Computed values

## Cd2SnGeBr8 (P-1)
r2SCAN+SOC results
remark: doubtful: it includes the strain energy of another functional's geometry
energy of mixing from CdGeBr4 and CdSnBr4 in the C2/m structure: 3.370 meV/atom